monoclinic Ti₂SnO₆ (space group P2₁/c)
functional: r²SCAN
calculated band gap: 2.64 eV